Computed values

WC+SOC predicts that InGaTe2 (P4/mmm) has a DOS within ~0.2 eV of E_F of 0.471 states/eV per atom.
GGA-PBEsol gives NiAuSn₆Bi₂ (C2, monoclinic) (-0.75% equibiaxial strain in (010)) a DOS within ~0.2 eV of E_F of 0.459 states/eV per atom and a ⟨σ_∥⟩ (tension positive) of -0.884 GPa.